Simulation summary

| Compound | Symmetry | Case | Method | Remark | Result |
|---|---|---|---|---|---|
| Ti$_6$FeGe$_2$ | P-62m | neutral titanium-site vacancy (VTi) (13-fold site), 27-atom cell, from the pure elements | HSE | doubtful: it includes the strain energy of another functional's geometry | formation energy E$_f$ 2.83 eV |
| Ru$_3$Ga$_2$Al | - | (010) thin film, about 13 Å thick ({110} on the underlying cubic axes), with Si for the outermost Ga | GGA-PBEsol | - | density of electronic states g(E) within roughly 0.2 eV on either side of the Fermi level 0.778 states/eV per atom |
| TiTaCr$_4$ | F-43m | - | LAK | - | density of electronic states g(E) within roughly 0.4 eV on either side of the Fermi level 0.594 states/eV per atom |
| Rb2LiCoCl6 | P-3m1 | neutral H interstitial, 30-atom cell | HSE | - | net spin magnetization integrated over the cell 9 μB; largest local magnetic moment (spin contribution) 2.992 μB |